Relaxed structures from a DFT study of an In vacancy near the interface of Al2O3 on cation-terminated In0.5Ga0.5As(001)

They can include metastable forms and reference structures, such as a clean host or a free molecule. Learned potentials proposed many of the starting structures, and made any amorphous part.

A periodic cell (Al58As48Ga28H2In28O98), relaxed in r2SCAN:
262
Lattice="11.849 0 0 0 11.7451 0 0.4268 0.5867 31.418" pbc="T T T"
In 6.561 5.703 0.044
In 0.579 0.066 0.151
O 7.884 10.572 0.167
Ga 2.677 3.328 0.265
In 11.318 6.513 0.319
In 6.1 11.744 0.514
Ga 2.951 9.091 0.898
Ga 8.977 9.247 0.883
As 7.673 1.83 1.5
As 4.391 4.796 1.49
As 10.088 4.625 1.607
As 1.533 7.412 1.802
As 7.554 7.477 1.819
As 1.698 1.716 1.873
As 10.591 10.751 1.863
As 4.41 10.589 2.057
In 5.967 3.315 3.002
Ga 9.079 0.404 3.145
In 11.849 3.336 3.056
Ga 3.097 6.092 3.199
Ga 8.994 6.069 3.246
In 6.028 8.976 3.343
In 0.137 9.092 3.311
Ga 3.027 0.369 3.416
As 1.705 4.629 4.632
As 7.69 10.589 4.598
As 4.526 1.828 4.682
As 10.338 1.865 4.674
As 7.558 4.639 4.668
As 4.35 7.584 4.747
As 10.332 7.605 4.699
As 1.708 10.555 4.797
In 6.078 0.268 6.116
In 11.899 0.329 6.137
Ga 3.079 3.228 6.137
In 0.13 6.136 6.116
Ga 8.998 9.115 6.127
Ga 8.937 3.224 6.158
In 6.008 6.125 6.161
Ga 3.054 9.088 6.232
As 7.62 1.74 7.647
As 1.702 1.762 7.604
As 4.41 4.679 7.643
As 10.344 4.688 7.597
As 7.612 7.644 7.594
As 4.457 10.574 7.622
As 10.337 10.574 7.619
As 1.678 7.609 7.651
Ga 8.993 6.172 9.049
Ga 3.062 0.289 9.068
Ga 8.987 0.276 9.102
In 6.017 3.216 9.103
In 11.938 3.219 9.081
Ga 3.054 6.146 9.093
In 6.021 9.086 9.101
In 11.916 9.091 9.089
As 7.635 4.715 10.539
As 1.676 10.569 10.534
As 4.413 1.749 10.562
As 10.36 1.736 10.572
As 1.671 4.71 10.557
As 4.431 7.587 10.565
As 10.345 7.598 10.568
As 7.626 10.547 10.569
In 6.055 0.312 12.019
Ga 3.038 3.239 11.987
Ga 9.001 3.248 11.998
Ga 3.014 9.055 11.956
Ga 8.969 9.051 12.021
In 11.949 0.266 12.063
In 6.058 6.154 12.065
In 11.945 6.154 12.077
As 4.403 10.515 13.351
As 1.665 1.832 13.481
As 7.639 1.827 13.479
As 4.424 4.663 13.48
As 10.368 4.653 13.546
As 1.677 7.657 13.542
As 10.325 10.495 13.489
As 7.664 7.596 13.574
Ga 3.083 0.283 14.738
Ga 8.999 0.304 14.875
Ga 3.064 6.131 14.923
In 5.995 9.147 14.885
In 5.979 3.201 15.003
In 11.939 3.226 15.104
Ga 9.028 6.076 15.062
In 11.813 8.999 15.056
As 1.619 10.709 16.195
As 4.506 1.476 16.331
As 7.471 10.776 16.294
As 4.51 7.571 16.373
As 10.37 1.59 16.494
As 7.656 4.545 16.527
As 1.787 4.715 16.484
As 10.393 7.444 16.679
Ga 2.916 9.068 17.395
Ga 8.768 9.121 17.481
Ga 3.086 2.915 17.631
In 6.426 6.447 17.784
In 0.437 0.492 17.997
Ga 8.883 2.826 18.008
O 1.549 8.012 18.142
In 6.1 0.401 18.27
In 0.519 6.194 18.296
O 7.394 8.166 18.379
O 1.633 2.126 18.584
O 7.855 1.508 18.941
O 4.36 3.334 18.945
H 9.653 3.7 19.034
O 2.836 10.042 19.078
O 8.761 10.178 19.108
O 3.383 6.02 19.503
O 4.372 0.714 19.617
Al 1.382 9.001 19.573
Al 7.242 9.3 19.745
O 5.75 10.254 19.668
O 0.743 4.623 19.763
Al 4.601 4.845 19.783
O 6.091 5.838 19.785
O 11.53 9.348 19.817
O 11.672 11.775 19.935
Al 1.177 2.957 20.071
Al 10.209 10.646 20.107
Al 4.069 10.797 20.139
O 11.825 6.968 20.46
Al 4.415 2.258 20.586
Al 8.037 1.491 20.76
O 11.502 2.505 20.849
O 6.311 2.231 20.933
O 2.3 8.333 20.934
Al 3.122 6.819 20.985
O 9.6 0.503 21.119
O 2.629 2.924 21.085
Al 0.485 5.52 21.241
O 7.226 8.219 21.188
Al 6.229 6.721 21.349
Al 11.042 8.35 21.318
O 4.771 4.039 21.378
O 9.627 9.543 21.39
O 8.603 3.108 21.526
Al 11.46 0.831 21.603
O 3.226 10.636 21.794
Al 6.764 3.703 21.938
Al 10.331 3.293 21.965
O 2.151 5.667 21.988
O 4.579 6.925 21.971
O 7.38 11.959 21.96
O 4.348 1.221 22.2
O 10.988 4.923 22.234
O 1.277 0.926 22.388
Al 3.104 4.082 22.422
O 6.955 5.457 22.368
O 9.932 7.404 22.458
Al 8.534 8.569 22.478
O 0.374 9.067 22.501
Al 2.194 9.259 22.455
Al 6.025 1.116 22.657
Al 9.013 11.527 22.824
Al 2.909 12.118 22.819
O 10.896 11.462 23.025
O 11.029 2.363 23.302
O 6.574 2.72 23.406
Al 10.295 6.044 23.483
O 1.64 3.744 23.59
O 2.926 8.108 23.613
O 4.187 4.741 23.703
O 8.596 9.982 23.654
Al 1.05 2.069 23.778
Al 3.844 6.558 23.79
O 7.657 7.707 23.827
Al 11.84 10.232 23.798
O 8.867 1.174 24.015
Al 7.25 6.025 24.062
O 1.821 10.327 24.066
O 8.968 5.197 24.251
O 6.206 0.49 24.437
O 2.833 1.262 24.376
O 11.771 6.369 24.433
Al 7.366 1.801 24.676
Al 1.207 5.119 24.689
O 5.355 6.83 24.671
Al 10.342 1.691 24.944
Al 2.432 8.965 25.082
Al 8.218 8.955 25.077
O 12.123 1.434 25.224
Al 5.069 4.586 25.228
O 2.636 5.975 25.207
O 11.049 9.56 25.215
O 6.819 4.778 25.253
O 6.398 9.562 25.377
O 9.509 7.583 25.559
Al 8.566 4.17 25.712
Al 11.432 7.767 25.704
O 10.261 3.362 25.847
Al 5.441 8.169 25.844
Al 3.753 1.418 25.887
Al 6.152 11.227 25.906
O 4.676 2.984 25.969
O 7.88 2.549 26.157
O 1.271 8.323 26.216
O 3.766 8.719 26.193
O 1.076 4.293 26.27
O 9.782 0.522 26.356
O 4.637 11.783 26.585
O 8.615 9.724 26.67
Al 10.317 10.498 26.673
Al 0.824 0.998 26.795
O 4.507 5.354 26.839
Al 2.629 5.101 26.983
O 12.152 11.138 27.035
O 2.455 1.451 27.126
Al 11.507 3.632 27.093
O 11.165 6.552 27.054
Al 9.406 6.677 27.06
O 6.571 7.479 27.06
O 8.699 5.084 27.245
O 7.014 12.066 27.268
Al 8.492 1.329 27.478
Al 2.644 8.067 27.581
Al 4.827 3.657 27.731
O 11.631 2.01 27.837
O 1.936 6.436 27.96
Al 7.644 8.872 28.021
Al 5.556 6.372 28.101
O 3.088 3.795 28.185
O 10.856 9.418 28.163
O 4.178 7.552 28.426
O 6.058 9.722 28.418
Al 5.447 12.101 28.396
O 4.928 2.093 28.484
O 6.156 4.68 28.467
Al 12.131 6.192 28.461
O 8.864 7.488 28.462
Al 0.466 10.286 28.541
Al 7.871 4.418 28.68
O 11.776 4.465 28.682
O 2.056 9.476 28.677
Al 3.098 1.932 28.778
O 8.51 2.785 28.817
O 9.325 12.196 28.934
Al 10.905 1.162 29.231
O 3.739 11.893 29.182
Al 5.225 8.572 29.431
O 8.496 9.584 29.449
Al 10.012 8.483 29.451
O 6.233 7.142 29.725
O 11.462 7.194 29.676
O 11.959 11.58 29.721
Al 3.065 10.453 29.799
Al 8.136 11.214 29.832
O 1.699 2.085 29.906
O 6.555 12.029 29.861
Al 0.632 3.505 30.041
O 10.904 2.533 30.441
O 8.271 4.867 30.366
O 4.233 9.367 30.607
H 4.092 3.235 30.68
Ga 9.096 3.177 30.746
O 1.484 4.619 31.073
O 10.415 8.78 31.178
O 2.204 10.732 31.297

A periodic cell (Al116As96Ga56H4In55O196, charge +3), relaxed in HSE06:
523
Lattice="11.849 11.7451 0 -11.849 11.7451 0 0.4268 0.5867 31.418" pbc="T T T"
In -5.344 5.64 0.022
In -11.509 11.71 -0.002
Ga -2.763 3.128 0.142
O -3.93 10.568 0.144
O 7.891 10.611 0.1
In 0.484 11.889 0.068
Ga -2.73 14.885 0.078
Ga 2.659 15.076 0.208
In -0.393 18.331 0.239
In -0.469 6.616 0.297
In 6.133 11.795 0.444
In -5.675 11.736 0.48
Ga 2.93 9.202 0.844
Ga 9.02 9.31 0.762
Ga -8.902 9.132 0.888
Ga -2.855 9.256 0.88
As 4.382 4.64 1.213
As 4.394 16.498 1.509
As -4.161 13.512 1.617
As -1.571 16.461 1.642
As 7.616 13.568 1.65
As -4.261 19.227 1.72
As -1.568 4.692 1.801
As -4.28 7.427 1.759
As 1.517 7.501 1.771
As 1.698 13.436 1.812
As 1.561 19.177 1.818
As -1.277 10.775 1.878
As 10.617 10.813 1.921
As -7.372 10.57 2.025
As 4.442 10.641 2.019
H -9.846 12.711 2.286
As 0.039 3.143 2.981
Ga 2.978 5.966 2.997
In -5.92 14.907 2.987
In 0.062 14.966 3.116
In 5.905 15.033 3.089
In 6.002 8.941 3.246
Ga -2.802 12.09 3.238
Ga 9.037 12.202 3.189
Ga -2.943 17.801 3.227
Ga 3.124 17.815 3.212
Ga -2.969 6.105 3.343
In -5.806 8.918 3.315
In 0.086 9.132 3.327
Ga -8.877 12.007 3.324
In 0.138 20.806 3.324
Ga 3.009 12.116 3.393
As 1.507 4.53 4.484
As -1.439 1.981 4.628
As 4.293 7.471 4.585
As -4.209 10.539 4.627
As 7.679 10.548 4.566
As -7.445 13.512 4.617
As -4.37 16.351 4.606
As 1.697 16.371 4.633
As -4.35 4.634 4.712
As -7.501 7.587 4.743
As -1.552 7.621 4.698
As -1.523 13.585 4.698
As 4.47 13.553 4.719
As -1.549 19.315 4.652
As -10.143 10.508 4.795
As 1.703 10.546 4.777
In 0.079 0.32 6.113
Ga 2.989 3.157 6.09
In 0.053 6.12 6.097
In 5.959 6.115 6.105
Ga 8.967 9.077 6.115
In -5.839 12.001 6.09
In 6.058 11.983 6.095
In 0.105 17.868 6.106
Ga -2.908 3.288 6.193
In -5.881 6.141 6.205
Ga 3.043 9.024 6.157
Ga -2.898 9.105 6.177
In 0.052 12.056 6.155
Ga -2.945 14.961 6.151
Ga 3.043 14.965 6.177
Ga -8.808 9.063 6.26
As 1.662 1.742 7.617
As -1.51 4.699 7.639
As 4.339 4.66 7.551
As -4.265 7.629 7.628
As 1.661 7.56 7.586
As 7.564 7.612 7.556
As 4.445 10.518 7.569
As -7.416 10.568 7.627
As -1.525 10.565 7.616
As 10.319 10.578 7.558
As -4.28 13.466 7.605
As 1.675 13.489 7.62
As 7.63 13.459 7.593
As -1.536 16.43 7.574
As 1.65 19.328 7.645
As 4.39 16.416 7.657
Ga -2.892 17.902 9.044
In 0.071 3.204 9.111
Ga 3.029 6.118 9.076
Ga -2.882 6.174 9.101
In -5.853 9.089 9.121
In 0.061 9.062 9.06
In 6.001 9.066 9.087
Ga -8.804 12.017 9.095
Ga -2.895 12.015 9.099
Ga 3.055 11.996 9.056
Ga 8.976 12.005 9.095
In 6.022 14.939 9.079
In -5.885 14.954 9.051
In 0.054 14.957 9.076
Ga 3.029 17.878 9.119
In 0.048 20.842 9.062
As -4.238 4.686 10.543
As 4.413 7.568 10.538
As 1.661 10.535 10.51
As 7.606 10.527 10.546
As -10.205 10.554 10.532
As 4.417 13.471 10.53
As -4.265 16.438 10.505
As -1.527 19.35 10.533
As 1.654 4.697 10.557
As -1.503 7.605 10.571
As -4.246 10.543 10.572
As -7.452 13.5 10.552
As -1.518 13.477 10.557
As 10.341 13.464 10.571
As 1.638 16.434 10.553
As 4.412 19.332 10.568
Ga -2.864 3.23 12.017
Ga 3.024 3.232 12.006
Ga 3.005 9.037 11.96
Ga 8.954 9.041 12.023
Ga -2.891 9.052 12.036
In 0.084 11.997 12.035
In 6.045 12.041 12.009
In -5.815 12.059 12.017
Ga -2.884 14.985 11.993
Ga 3.026 14.961 11.979
Ga 2.995 20.796 11.975
In -5.81 6.146 12.063
In 6.037 6.144 12.054
In 0.087 6.152 12.082
In 11.933 12.001 12.071
In 0.072 17.906 12.059
As 4.397 10.508 13.346
As -7.46 10.524 13.354
As 1.649 1.815 13.486
As -1.487 4.649 13.538
As 4.415 4.664 13.481
As 1.666 7.646 13.543
As -1.531 10.505 13.486
As 10.311 10.491 13.489
As 1.649 13.549 13.462
As 7.621 13.545 13.48
As -4.235 13.562 13.478
As -1.505 16.404 13.517
As 4.411 16.398 13.466
As 1.652 19.39 13.537
As -4.203 7.584 13.567
As -4.207 19.327 13.562
Ga -8.779 12.022 14.773
Ga 3.073 12.015 14.755
Ga 3.057 6.127 14.943
In -5.866 9.147 14.878
In 5.987 9.142 14.883
Ga -2.867 12.047 14.889
Ga 8.988 12.038 14.899
Ga 3.05 17.865 14.925
In -0.038 9.012 15.046
In 5.971 14.946 14.989
In -5.879 14.951 15
In 0.085 3.229 15.095
Ga -2.828 6.069 15.068
In 0.075 14.974 15.064
Ga -2.833 17.815 15.067
In -0.042 20.75 15.053
As -10.256 10.707 16.225
As 1.595 10.711 16.217
As -4.405 10.773 16.303
As 7.455 10.759 16.312
As -7.333 13.232 16.342
As 4.522 13.221 16.326
As 4.506 7.576 16.38
As 4.499 19.319 16.364
As 1.767 4.707 16.494
As 10.377 13.346 16.489
As -1.487 13.362 16.477
As -4.213 16.294 16.528
As 7.64 16.288 16.52
As 1.762 16.441 16.472
As -1.453 7.454 16.666
As -1.453 19.19 16.671
Ga 2.901 9.063 17.411
Ga 2.901 20.802 17.417
Ga -3.093 9.117 17.487
Ga 8.766 9.109 17.506
Ga 3.085 14.654 17.629
Ga -8.764 14.664 17.651
In -5.433 6.454 17.782
In 6.415 6.452 17.804
In -11.422 12.256 18.022
In 0.411 12.267 17.999
Ga -2.989 14.571 18.012
Ga 8.878 14.573 18.006
O 1.545 8.003 18.171
O 1.536 19.745 18.166
In 0.495 6.202 18.295
In -5.764 12.142 18.291
In 6.112 12.145 18.281
In 0.507 17.933 18.289
O -4.468 8.166 18.381
O 7.388 8.16 18.4
O 1.634 2.134 18.601
O 1.632 13.877 18.585
O 7.873 13.24 18.938
O -4.015 13.251 18.944
O 4.355 15.084 18.942
H -2.205 3.719 19.027
O -7.503 15.08 18.979
H -2.221 15.456 19.035
O -9.01 10.02 19.099
O 2.848 10.024 19.091
O -3.078 10.156 19.117
O 8.78 10.153 19.135
O 3.401 6.025 19.544
O 3.398 17.769 19.512
Al 1.391 8.991 19.601
O -7.486 12.451 19.636
O 4.384 12.458 19.6
Al 1.379 20.727 19.599
Al -4.61 9.299 19.747
O -6.096 10.263 19.672
O 5.761 10.262 19.683
O 0.749 4.637 19.768
Al 4.603 4.839 19.816
Al 7.245 9.299 19.761
O 0.749 16.382 19.761
Al 4.607 16.589 19.784
O -5.756 17.575 19.803
O 6.093 17.585 19.777
O -0.301 9.359 19.86
O -0.197 11.787 19.919
O -0.312 21.093 19.861
O 11.693 11.77 19.953
Al 1.188 2.974 20.083
Al -1.635 10.644 20.119
Al 10.225 10.641 20.139
Al 4.076 10.802 20.139
Al 1.184 14.715 20.07
Al -7.783 10.789 20.158
O -0.018 6.976 20.475
O -0.026 18.717 20.483
Al -7.461 13.994 20.605
Al 4.421 14.008 20.569
Al -3.816 13.227 20.761
Al 8.069 13.232 20.757
O -0.349 14.257 20.823
O -0.322 2.499 20.864
O -5.56 13.96 20.939
O 6.329 13.967 20.909
Al 3.133 6.827 21.015
O 2.315 8.339 20.964
Al 3.134 18.559 20.992
O 2.31 20.069 20.953
O 2.63 2.948 21.106
O -2.252 12.244 21.117
O 9.63 12.239 21.133
O 2.637 14.685 21.085
Al 0.499 5.53 21.244
O -4.622 8.217 21.19
O 7.233 8.212 21.202
Al 0.495 17.267 21.245
Al -5.613 6.716 21.343
Al -0.799 8.357 21.34
Al 6.249 6.71 21.362
O -2.221 9.551 21.411
O -7.07 15.789 21.416
O 4.796 15.778 21.371
Al -0.802 20.092 21.351
O -2.213 21.295 21.434
O -3.255 14.848 21.513
O 8.63 14.847 21.516
Al -0.393 12.591 21.606
Al 11.491 12.576 21.63
O -8.606 10.628 21.822
O 3.223 10.657 21.792
O -4.476 11.95 21.947
O 7.406 11.957 21.944
Al -1.519 15.033 21.939
Al -5.094 15.435 21.932
Al 6.764 15.446 21.907
Al -1.495 3.281 21.971
O 2.159 5.68 22.027
O 4.6 6.92 22.008
O 2.162 17.413 21.994
O 4.591 18.676 21.98
O -0.831 4.913 22.25
O -7.531 12.97 22.23
O 4.359 12.973 22.17
O -0.856 16.658 22.23
O 6.976 17.196 22.349
Al 3.127 4.09 22.446
O -10.547 12.67 22.447
O 1.278 12.684 22.374
Al 3.112 15.831 22.427
O -4.88 17.185 22.376
O -1.922 7.399 22.457
Al -3.322 8.561 22.483
O 0.382 9.048 22.537
Al 2.2 9.288 22.47
O -1.925 19.142 22.486
Al -3.322 20.303 22.499
O 0.39 20.795 22.535
Al 2.21 20.997 22.464
Al -5.84 12.86 22.622
Al 6.039 12.867 22.604
Al -2.83 11.496 22.796
Al 9.034 11.503 22.817
Al 2.915 12.153 22.79
Al -8.932 12.089 22.895
O -0.946 11.449 23.014
O 10.922 11.457 23.048
O -0.777 2.348 23.308
O -0.807 14.083 23.259
O -5.288 14.459 23.392
O 6.585 14.464 23.364
Al -1.546 6.043 23.472
Al -1.526 17.772 23.485
O 1.661 3.745 23.615
O 2.984 8.169 23.623
O 1.646 15.498 23.602
O 2.931 19.848 23.631
O -3.262 9.967 23.66
O 8.58 9.967 23.672
O 4.2 16.503 23.69
Al 1.086 2.069 23.825
O 4.171 4.756 23.764
Al 3.872 6.598 23.765
O -4.201 7.692 23.836
O 7.604 7.688 23.843
Al -0.011 10.232 23.811
Al 1.063 13.817 23.775
Al 3.856 18.307 23.777
Al 0.013 21.971 23.81
Al -4.532 5.992 24.035
O -2.967 12.902 23.96
O 8.906 12.913 23.986
O 1.809 10.343 24.076
Al -4.506 17.721 24.052
O 1.849 22.086 24.066
O -2.857 5.183 24.242
O 2.833 13.046 24.344
O -2.857 16.922 24.257
O -0.087 6.371 24.441
O -5.661 12.225 24.396
O 6.221 12.234 24.38
O -0.057 18.109 24.436
O -9.013 13.014 24.465
Al 1.194 5.132 24.63
Al -4.467 13.51 24.602
Al 7.393 13.538 24.596
Al 1.232 16.86 24.713
O 5.319 18.548 24.733
O 5.244 6.794 24.843
Al -1.497 13.426 24.896
Al 10.375 13.461 24.931
O 2.592 6.087 25.131
Al -3.636 8.95 25.085
Al 8.193 8.946 25.089
Al 2.433 8.998 25.085
Al 2.444 20.722 25.086
O -0.795 9.568 25.242
O 0.278 13.203 25.228
Al 5.079 16.427 25.236
O -0.783 21.309 25.23
O 0.316 1.584 25.333
Al -6.782 16.395 25.294
O 6.845 16.546 25.255
O -5.027 16.556 25.286
O 2.68 17.685 25.251
O -5.465 9.551 25.391
O 6.373 9.563 25.41
O -2.351 19.325 25.545
O -2.336 7.573 25.563
Al -3.267 4.166 25.719
Al -0.425 7.787 25.704
Al -3.273 15.878 25.721
Al -0.408 19.52 25.686
O -1.544 3.405 25.816
Al -5.75 11.229 25.849
Al 6.104 11.254 25.845
O -1.583 15.1 25.791
Al -6.422 8.162 25.877
Al 5.404 8.195 25.919
Al 3.722 13.239 25.866
Al -8.116 13.22 25.991
O 4.66 14.8 25.965
O -3.994 14.265 26.069
O 7.901 14.277 26.07
O -7.235 14.808 26.115
O 1.276 8.334 26.22
O 3.738 8.813 26.245
O 1.283 20.064 26.203
O 3.763 20.502 26.211
O 1.17 4.391 26.306
O -2.064 12.252 26.282
O 9.827 12.269 26.307
O 1.069 16.065 26.299
O 4.61 11.845 26.542
O -7.252 11.782 26.588
O -3.226 9.707 26.686
O 8.618 9.715 26.681
Al -1.533 10.517 26.695
Al 10.318 10.509 26.662
Al 2.587 5.456 26.782
Al 0.775 12.803 26.832
Al 0.827 1.091 26.911
O 4.582 17.124 26.913
O 4.376 5.294 27.032
Al 2.657 16.861 27.001
O -0.678 18.331 27.037
Al -2.436 18.406 27.039
O 0.356 22.946 27.015
Al -0.319 3.69 27.065
O -0.671 6.568 27.06
Al -2.44 6.662 27.059
O -5.264 7.513 27.098
O 6.559 7.477 27.106
O 0.266 11.192 27.078
O 2.426 13.254 27.112
Al -0.387 15.414 27.074
O -4.854 12.025 27.199
O 6.972 12.073 27.202
O -3.09 5.053 27.271
Al 8.487 13.021 27.349
O -9.385 13.371 27.311
O -3.086 16.799 27.251
Al -3.357 13.021 27.363
Al 2.606 8.215 27.625
Al 2.637 19.834 27.577
Al 4.894 15.436 27.727
O -0.198 2.126 27.945
O -0.256 13.828 27.869
Al -6.938 15.367 27.898
O 1.937 6.528 28.01
Al 7.671 8.842 28.025
Al -4.209 8.866 28.012
O 1.953 18.202 27.972
Al 5.637 18.09 28.129
Al 5.59 6.358 28.151
O -1.004 9.463 28.234
O 3.138 15.578 28.195
O -0.996 21.215 28.157
Al 5.43 12.159 28.337
O 4.166 7.604 28.419
O -5.814 9.771 28.445
Al -6.35 11.973 28.37
Al 0.293 17.957 28.423
O 4.192 19.313 28.407
Al 0.272 6.215 28.472
O -2.974 7.478 28.456
O 6.124 9.716 28.467
O -6.863 13.731 28.495
O 4.946 13.878 28.479
O -3.031 14.414 28.532
O 8.904 14.414 28.547
O -5.545 16.389 28.455
O 6.321 16.369 28.483
O -2.956 19.219 28.451
Al 0.362 10.456 28.64
Al 0.399 22.163 28.551
O -0.006 4.487 28.672
O 1.967 9.582 28.712
Al 3.106 13.739 28.74
Al -3.789 15.976 28.7
Al 8.068 15.971 28.732
O -0.08 16.253 28.668
O 1.974 21.261 28.69
O -2.575 12.065 28.828
O 9.213 12.055 28.81
Al -8.639 13.545 28.984
O 3.495 3.785 29.137
O 3.739 11.94 29.131
O -8.078 11.825 29.236
Al -1.259 13.178 29.217
Al 10.477 13.231 29.175
Al -6.638 8.572 29.422
Al 5.219 8.597 29.431
Al -1.806 20.235 29.424
Al -1.863 8.479 29.454
O -3.414 9.508 29.503
O 8.487 9.501 29.517
O -0.113 23.524 29.624
O -5.636 7.135 29.747
O -0.436 7.149 29.71
O -0.08 11.803 29.741
O -0.386 18.939 29.654
O 6.16 7.114 29.759
Al -8.825 10.404 29.803
Al 3.047 10.53 29.767
Al 8.052 11.149 29.754
Al -3.713 11.167 29.804
O 6.516 12.042 29.828
O -5.275 12.005 29.86
O 1.751 13.906 29.912
Al 0.61 3.457 30.021
Al 0.656 15.298 29.998
O 1.795 2.066 30.193
O -3.496 16.506 30.414
O -3.482 4.749 30.458
O -0.961 2.669 30.589
O -7.672 9.322 30.607
O 4.195 9.417 30.573
O -0.94 14.445 30.554
H 4.153 15.038 30.669
Ga 3.216 4.469 30.838
O 1.44 4.691 30.979
O 1.489 16.422 31.049
O -1.318 20.593 31.142
O -1.414 8.782 31.185
O -9.684 10.779 31.289
O 2.167 10.824 31.252
In -4.786 18.005 31.384
